At the rev-vdW-DF2 level, an isolated sheet of NbSTe in R3m, #160 (1L) (remark: doubtful) shows an E_vac − E_F of 5.08 eV.
According to DFT (PBE), a (010)-cut slab of PdNiGeSi (~12 Å thick, indexed on the ordered crystal's axes, outermost Ge replaced by Pt) has an E_vac − E_F of 4.94 eV.
At the DFT (PBEsol) level, the orthorhombic MoGe2(001) surface (t_film = 4.3 Å) shows an E_vac − E_F of 4.12 eV.
According to SCAN, the TaNb2C3(001) surface in I4/mmm, #139 (t_film = 6.7 Å) has an E_vac − E_F of 3.42 eV.
At the HSE03 level, Br at the S position (6-fold site) in a sheet of GeBi2S2Te2 (1/8 substitution) (remark: doubtful: the step to a band edge, which was taken from another method's bands, may not hold here) shows an E_vac − E_F of 4.73 eV.
According to DFT (PBEsol), a (110)-cut slab of IrCuAl2 (ca. 8 Å thick, outermost aluminum exchanged for tantalum) has an E_vac − E_F of 4.41 eV.
At the rSCAN level, the LiZn(001) surface in Fd-3m, #227 (t_film = 4.5 Å) shows an E_vac − E_F of 3.43 eV.
At the DFT (PBE) level, the FeB-type HfSi(100) surface (t_film = 3.5 Å) shows an E_vac − E_F of 3.19 eV.
Measurements on SiC (phase not stated) find a work function of 3.5 eV (apparent (Richardson) work function, thermionic emission). At the DFT (PBEsol) level, the (10-10) surface of SiC in P63/mmc (9.9 Å film) shows an E_vac − E_F of 6.06 eV.
According to DFT-LDA, an isolated sheet of HfNbSe4 in P2/m, #10 (1L) has an E_vac − E_F of 5.17 eV.
According to PW91, the TiMoSi4(110) surface in F222, #22 (t_film = 8.2 Å) has an E_vac − E_F of 4.11 eV.
According to r2SCAN meta-GGA, a sheet of FeS has an E_vac − E_F of 4.95 eV.